Calculated properties

Ga4SbN3 (space group P-43m) / PET-OMAD-S (machine-learned potential) / longitudinal speed of sound in a polycrystal 5.624 km/s / transverse speed of sound in a polycrystal 3.068 km/s / elastic Debye temperature 413.4 K
B2 cesium chloride / LDA / longitudinal speed of sound in a polycrystal 3.128 km/s / transverse speed of sound in a polycrystal 1.780 km/s / elastic Debye temperature 187.0 K; vs measured: longitudinal speed of sound = 2.809 km/s (CsCl type, 298 K, Hill average from single-crystal constants, ultrasonic pulse), transverse speed of sound = 1.594 km/s (CsCl type, 286 K, Hill average from single-crystal constants, ultrasonic pulse), Debye temperature = 168 K
TiMo2B6 (space group R-3m) / PBEsol / longitudinal speed of sound in a polycrystal 9.178 km/s / transverse speed of sound in a polycrystal 5.434 km/s / elastic Debye temperature 877.2 K
AlBP2 (space group P-4m2), +2% uniaxial strain along [100] / PBEsol / longitudinal speed of sound in a polycrystal 8.950 km/s / transverse speed of sound in a polycrystal 5.330 km/s / elastic Debye temperature 698.9 K
c-boron nitride, -4.5% biaxial strain in the (001) plane / PBEsol / longitudinal speed of sound in a polycrystal 16.86 km/s / transverse speed of sound in a polycrystal 10.70 km/s / elastic Debye temperature 1989 K; vs measured: unstrained BN (cubic, F-43m): longitudinal speed of sound = 16365 m/s (polycrystal, sintered single-phase compact); unstrained BN (zinc blende, F-43m): transverse speed of sound = 10780 m/s (average calculated from measured elastic moduli); unstrained BN (zincblende, F-43m): Debye temperature = 1700 K
CaPb3Se4 (space group Pm-3m) / PBE / longitudinal speed of sound in a polycrystal 3.470 km/s / transverse speed of sound in a polycrystal 1.977 km/s / elastic Debye temperature 212.5 K
2H-silicon carbide, -1% biaxial strain in the (10-10) plane / PBEsol / longitudinal speed of sound in a polycrystal 12.19 km/s / transverse speed of sound in a polycrystal 7.569 km/s / elastic Debye temperature 1147 K; vs measured: unstrained SiC (3C, F-43m): Debye temperature = 1200 K (300 K); unstrained SiC (phase not stated): longitudinal speed of sound = 12.2 km/s (ceramic, average over several tests, plate impact tests), transverse speed of sound = 7.5 km/s (ceramic, 298 K, hot-pressed)
AlSb (space group F-43m), +1.5% uniaxial strain along [110] / PBEsol / longitudinal speed of sound in a polycrystal 4.655 km/s / transverse speed of sound in a polycrystal 2.630 km/s / elastic Debye temperature 282.3 K; vs measured: unstrained AlSb (F-43m): longitudinal speed of sound = 4.85 km/s (298 K), transverse speed of sound = 2.84 km/s, Debye temperature = 292 K